Computed values

Formula & Symmetry & Case & Theory & Remark & Result \\
\hline
hexagonal La2O3 & P-3m1 & Y on La's site next to Zr on La's site, charge -1, atom: Zr with 5 O at 2.08 to 2.16 Å, part of the defect & HSE06 ΔSCF on r2SCAN geometries & such values missed their lab check, which had only other elements & core-level Zr 3d binding-energy shift (relative to Zr on La's site at charge +1) -2.02 eV \\
reaction Ir(acac)(CO)2* → Ir(CH3C(O)CC(CH3)O)(CO)2* + H* on Ir(211) precovered with 1.6 acac per nm² & - & 1.82 nm² cell, acac: acetylacetonate & optB88-vdW//rev-vdW-DF2 & the same calculation in rev-vdW-DF2 missed its lab check on clean surfaces' barriers; the layer rearranges into a higher form than its reference, and a lower one may exist; the layer has a lower arrangement that the search missed; the search may have missed a lower arrangement of the layer & activation barrier from the adsorbed reactant 0.53 eV \\
NH3* on Mo(321) at an acac precoverage of 1.8 nm⁻² & - & 1.67 nm² cell, acac: acetylacetonate & r2SCAN+rVV10//rev-vdW-DF2 & the same calculation in rev-vdW-DF2 missed its lab check on clean surfaces; the layer has a lower arrangement that the search missed & adsorption energy (negative if bound) -1.26 eV \\
monoclinic Ga2O3 & - & nitrogen replacing oxygen, threefold-coordinated O site (two tetrahedral Ga neighbors), +1 charge state, N relaxed off-site & PBEsol (partly with r2SCAN force constants) + T-matrix & not checked against measurements; the defect's scattering is probably a little low; a charged defect's resonance can depend on the cell's size & lowest resonant phonon-scattering frequency (sharp or broad, from the scattering phase shifts) 3.8 THz \\
aminated monoclinic HfO2(001) with surface densities of 3.8 bridging NH2/nm² and 3.8 bridging OH/nm² & - & band of the twist of NH2 bonded to two Hf (mixed with the wag of NH2 bonded to two Hf; 3 modes per cell) at the reacting site before the step N-H* + HfCl4 → N-HfCl3* + HCl, cell area 1.1 nm² & rev-vdW-DF2 & such values missed their lab check in r2SCAN+rVV10 & harmonic wavenumber (intensity-weighted mean) 668 cm-1 \\
fluorine substituting for oxygen in amorphous indium zinc oxide with In:Zn = 5:1 & - & O site originally coordinated by Zn (1.90 Å) and two In (2.09 and 2.22 Å) & HISS & a learned potential made the glass; not checked against measurements; one site in one model & Fermi level, counted upwards from the conduction band minimum, at which the ion takes two electrons and parts into a neutral O vacancy and a distant ion (charge +1) 1.64 eV \\
wurtzite AlN with Mg on 8.33% of the cation sites and Zr on 8.33% of the cation sites & - & (0001) film at +2% biaxial strain, one quasi-random Al40Mg4Zr4N48 cell, lowest unconstrained path found for polarization reversal in 48 formula units & HSE06 on r2SCAN+rVV10 geometries & - & calculated band gap (at the transition state) 3.37 eV \\
distorted, bare (100) slab of cubic TaN & - & C atom (bonded to 3 H and N; one of 10 alike) of intact adsorbed Ta(NMe2)5, coverage = 0.65/nm2 & PBEsol ΔSCF on r2SCAN+rVV10 geometries & its lab check passed, but had no case like this; the thin slab distorts; the surface is metastable, as it has a lower form; partly dissociated, with a bond stretched by over 18%; the slab is probably too thin, so it may be 0.4 eV off & core-level C 1s binding energy (from the Fermi level, calibrated to one measured line) 285.91 eV \\
β-Si3N4 & - & interstitial iron, most stable geometry for each charge state & DFT (r2SCAN) & not checked against measurements & relaxation volume (charge +2, Fermi level at the valence band top) 2.2 Å³; relaxation volume (charge +2, Fermi level at the conduction band bottom) 6.8 Å³ \\
amorphous In-Ga-Zn oxide (In:Ga:Zn = 1:4:1) & - & O atom (bonded to 3 Ga; 3.69 Å from the defect) at an O vacancy holding two H (charge +2; as one H on metal and a hydroxyl; the missing O was bonded to 3 Ga and 1 Zn; nearest metals Ga at 1.8 Å, Ga at 2.0 Å, Ga at 2.4 Å, Zn at 2.7 Å and Ga at 3.5 Å) & DFT (r2SCAN) & such values missed their lab check; a learned potential made the glass & quadrupole coupling C_Q of ¹⁷O 5.36 MHz; field-gradient asymmetry η 0.52 \\
2H-WSe2 & - & niobium–vacancy complex (Nb_W–V_Se), 2H polytype, at the measured lattice, charge -1, atom: W with 5 Se at 2.50 to 2.54 Å and 1 Nb at 3.11 Å, 2.5 Å from the defect & HSE06 ΔSCF on r2SCAN geometries & such values missed their lab check, which had only other elements & core-level W 4f binding-energy shift (relative to the perfect crystal) -0.53 eV \\
H-terminated Ge(110) except at the reaction site & - & reaction SbCl3(g) → SbCl2* + Cl* (dissociative adsorption) at two bonded surface atoms (bare Ge and bare Ge), 1.36 nm² surface cell & r2SCAN+rVV10 & - & length of the new Sb-Ge bond in the product 2.72 Å; length of the new Cl-Ge bond in the product 2.23 Å \\
GaP & - & sulfur–zinc complex (S_P–Zn_Ga), most stable geometry for each charge state & hybrid DFT (HSE06) & not checked against measurements & change in formation energy at a hydrostatic volume change of -1.5% (charge 0) 2 meV; change in formation energy at a hydrostatic volume change of +1.5% (charge 0) -4 meV; change in formation energy at -2% biaxial strain in the (001) plane in the most favourable orientation (charge 0) -5 meV; change in formation energy at +2% biaxial strain in the (001) plane in the most favourable orientation (charge 0) -14 meV; change in formation energy at -1% strain under uniaxial stress along [110] in the most favourable orientation (charge 0) -1 meV; change in formation energy at +1% strain under uniaxial stress along [110] in the most favourable orientation (charge 0) -3 meV \\
low-cristobalite SiO2(101) (single-silanol coverage: 4.9 nm⁻²) & - & band of the Si-O stretch of OH bonded to Hf and Si (one mode per cell) at the reacting site after the step O-Hf(OMe)3* + H2O → O-Hf(OH)(OMe)2* + MeOH (earlier: Hf(OMe)4 monomer binds at O-H and loses OMe as MeOH), cell area 1.6 nm² & DFT (PBEsol) & not checked against measurements; the product may have lower forms & infrared intensity (per cell, field normal to the surface) 53 km/mol \\
gas-phase ion-pair formation e⁻ + Pt(CO)3(SMe2) → Pt(CO)2(SMe2)⁻ + CO⁺ + e⁻ & - & - & ωB97M-V//ωB97X-D3(BJ) & not checked against measurements & thermochemical threshold energy at 0 K 14.53 eV \\
aqueous-phase reaction of F⁻/NH4⁺ with the low-k OSG model cluster Si(CH3)(OH)2–OSi(OH)3 that breaks the Si–O bond & - & associative reaction path, 1 M etchant as a preformed complex, 3 added explicit waters & LC-ωPBE-D3(BJ)/SMD//B3LYP-D4 & this method missed its lab check; the change with temperature is unreliable & log10 of the Eyring rate per bond in s⁻¹ (80 °C, 1 mol/L of preassociated etchant) 1.2 \\
amorphous InGaZnO4 with 6.9 OH per nm² & - & band of the O-C stretch of CH bonded to two C and O (mixed with the C-C stretch of CH3 bonded to C; one mode per cell) at the reacting site after the step O-AlMe(OiPr)* + H2O → O-Al(OH)(OiPr)* + CH4 (earlier: AlMe2(OiPr) monomer binds at O-H and loses Me as CH4), 1.2 nm² cell & DFT (PBEsol) & such values missed their lab check in r2SCAN+rVV10; one small patch, and a learned potential made the glass; the product may have lower forms & harmonic wavenumber 944 cm-1 \\
4-atom niobium cluster supported on hydroxylated α-Al2O3(0001) bearing 15.3 bridging OH per square nanometre & - & no chemical reaction with the support & DFT (PBEsol) & the same calculation in r2SCAN+rVV10 missed its lab check; may include a change of the surface itself; rests on an intact structure that is metastable against reacting with the surface & energy of the heaped or upright form less the flat-lying form -0.06 eV \\
CuAl2 & I4/mcm & randomly placed Re atoms on Cu sites, 11.9 per 100 lattice sites, or 36% of the Cu sites & LDA on PBEsol geometries & not fully relaxed & density of states at the Fermi level 0.41 states/(eV atom) \\
the gas-phase ligand exchange SnCl4 + SiF4 → SnCl3F + SiClF3 & - & - & r2SCAN-D4//ωB97X-D3(BJ) & not checked against measurements & activation enthalpy at 298 K (from separated reactants, singlet path) 114.2 kJ/mol \\
gaseous AsO2(OH) & - & name: hydroxodioxoarsenic & G0W0@ωB97X-D3(BJ)//ωB97X-D3(BJ) & - & binding energy of occupied level 1 (counted from the highest, with levels of like energy grouped) 12.3 eV; binding energy of occupied level 2 (counted from the highest, with levels of like energy grouped) 12.8 eV; binding energy of occupied level 3 (counted from the highest, with levels of like energy grouped) 13.4 eV; binding energy of occupied level 4 (counted from the highest, with levels of like energy grouped) 14.5 eV; binding energy of occupied level 5 (counted from the highest, with levels of like energy grouped) 15.4 eV; binding energy of occupied level 6 (counted from the highest, with levels of like energy grouped) 15.8 eV \\
ordered Hf0.5Zr0.5O2 & Pc, monoclinic & chromium replacing hafnium, spin state with total moment 3 μB for defect charge -1 and 4 μB for defect charge -2 & HISS & such values missed their lab check & relaxation energy (charge -1, from the geometry of charge -2) 1.57 eV; Huang Rhys factor (charge -1, from the geometry of charge -2) 31; effective phonon energy (charge -1, along the -1/-2 configuration coordinate) 47 meV; relaxation energy (charge -2, from the geometry of charge -1) 1.61 eV; Huang Rhys factor (charge -2, from the geometry of charge -1) 39; effective phonon energy (charge -2, along the -1/-2 configuration coordinate) 38 meV \\
amorphous InGaO_x (In/Ga = 1/5) & - & O atom (bonded to 3 Ga; 3.60 Å from the defect) at an O vacancy holding two H (charge +2; as one H on metal and a hydroxyl; the missing O was bonded to 1 In and 2 Ga; nearest metals Ga at 1.8 Å, Ga at 1.9 Å, In at 2.3 Å, Ga at 3.1 Å and Ga at 3.3 Å) & DFT (r2SCAN) & not checked against measurements; a learned potential made the glass; without the cell's charged background, about 0.2 eV higher per unit of positive charge; with the core hole its sign may differ & initial-state O 1s binding-energy shift (relative to its element's mean in the defect-free film) 0.32 eV; initial-state O 1s binding-energy shift (relative to the same atom without the defect) 0.44 eV \\
WSi2 & I4/mmm & H trapped at a vacancy of W & RPBE on rescaled r2SCAN geometries & not checked against measurements & log10 of the vacancies per host atom needed to trap half of the H (100 °C) -10.0; log10 of the vacancies per host atom needed to trap half of the H (400 °C) -5.8; log10 of the vacancies per host atom needed to trap half of the H (800 °C) -3.9 \\
ZrCl4 adsorbed on Al-terminated D023-ZrAl3(110) & - & - & rev-vdW-DF2 & this method missed its lab check & adsorption energy (negative if bound) -2.44 eV; formation energy (against Zr(s), HCl(g) and H2(g)) -7.95 eV \\
short-circuited TiN(111)/Hf0.5Zr0.5O2(001)/TiN(111) capacitor with a polar Pca2_1 film and Ti-terminated electrodes & - & film 8 cation planes thick, ordered alloy, rock-salt TiN strained in-plane to the film, abrupt one-domain model, polarization measured against cubic fluorite, Ru-for-metal substitution in the electrode's first plane at the top interface, polarization away from the top interface & PBEsol on r2SCAN+rVV10 geometries & the same calculation in HSE06 missed its lab check; the film became distorted at an interface & electron barrier (interface that the polarization points away from) 1.15 eV; electron barrier (interface that the polarization points toward) 0.28 eV; hole barrier (interface that the polarization points away from) 2.85 eV; hole barrier (interface that the polarization points toward) 3.71 eV \\
ZnSe & - & gold replacing zinc, spin state with total moment 1 μB for defect charge 0 and 0 μB for defect charge -1 & DD-r2SCAN & such values missed their lab check & emission width at 0 K (electron capture at charge 0) 0.15 eV; emission width at 0 K (hole capture at charge -1) 0.13 eV \\
hafnon (HfSiO4) & - & iridium replacing hafnium & hybrid DFT (HSE06) & this charge state isn't settled & distance from the Ir atom to its nearest neighbour, O (charge 0) 1.97 Å; displacement of the Ir atom from the lattice site (charge 0) 0.48 Å; distance from the Ir atom to its nearest neighbour, O (charge -1) 2.01 Å; displacement of the Ir atom from the lattice site (charge -1) 0.48 Å; distance from the Ir atom to its nearest neighbour, O (charge -2) 2.08 Å; displacement of the Ir atom from the lattice site (charge -2) 0.45 Å \\
sphalerite-type GaN with Fe occupying 4.17% of the cation sublattice & - & relaxed lattice parameters and positions (zero stress), one Ga46Fe2N48 SQS, no configurational averaging & r2SCAN+rVV10 & not checked against measurements & lattice constant a 4.491 Å \\
cubic NiSi2 & Fm-3m, cubic & hafnium replacing silicon, element-rich limits at μ_i = μ_i(pure element) or where a vacancy formation energy reaches zero, other compounds neglected & RPBE on r2SCAN geometries & not checked against measurements & solution energy (Ni-rich, Hf from bulk Hf) -0.37 eV; solution energy (Si-rich, Hf from bulk Hf) 0.10 eV \\
cubic Si & Fd-3m, cubic & Te substituting for Si at an undissociated screw dislocation, Burgers vector 1/2⟨110⟩, line along ⟨110⟩, core structure: glide set, reconstructed with a double period, one defect per 15.4 Å of line & DFT (r2SCAN) & - & distance from Te to its nearest atom (at the core, charge +1) 2.53 Å; Löwdin charge of Te (at the core, charge +1) 0.34 e; Hirshfeld moment of Te (at the core, charge +1) 0.06 μB; distance of its best site from the core's centre (charge +1) 0.9 Å; excess Voronoi volume of its best site in the clean core (charge +1) 4.5 % \\
Au_Si near the Si4O5N2/Si(001) interface & - & depth in Si = 3.4 Å, relative to interface 1 & TASK & one site in one model & transition level above valence band of Si (0/-1) 0.30 eV \\